[r2SCAN] Zr₃CuZn₈ [#160]: field gradient Vzz (Cu) = -0.11 ×10²¹ V/m², field gradient's asymmetry (Cu) = 0.00, quadrupole coupling size (Cu) = 0.611 MHz, highest NQR line (Cu) = 0.305 MHz
[r2SCAN] Mg2Ag5 [C2/c]: permittivity at 633 nm (ε1) = -22, permittivity at 633 nm (ε2) = 5.1
[r2SCAN] In₂Mo₃O₁₂ [#60]: density = 3.74 g/cm³
[r2SCAN+U] Mn2SnF6 [C2/m]: formation energy = -2.70 eV per atom